First-principles data

the nonpolar orthorhombic Pbcn polymorph of Hf0.5Zr0.5O2 at an Ti cation fraction of 12.5% (epitaxially strained to the (001) plane of the polar phase at 0% biaxial strain, in its own lowest-energy orientation, single Hf14Zr14Ti4O64 SQS) was studied in r²SCAN+rVV10, where its effective coordination number around Ti equals 5.6, its average bond distance of Ti to its bonded neighbors equals 1.976 Å, its effective coordination number around Hf equals 5.8, its average bond distance of Hf to its bonded neighbors equals 2.090 Å, its effective coordination number around Zr equals 5.8 and its average bond distance of Zr to its bonded neighbors equals 2.107 Å.
Within r²SCAN+rVV10, polar orthorhombic (Pca21) HfO2 with Ti on 12.5% of the cation sites (clamped to the polar phase's (111) plane at 0% biaxial strain, in its own lowest orientation, one quasi-random Hf28Ti4O64 cell) is found to have an effective coordination number around Ti of 6.1, an average bond distance of Ti to its bonded neighbors of 2.021 Å, an effective coordination number around Hf of 6.8, an average bond distance of Hf to its bonded neighbors of 2.126 Å, an effective coordination number around O of 3.4 and an average bond distance of O to its bonded neighbors of 2.109 Å.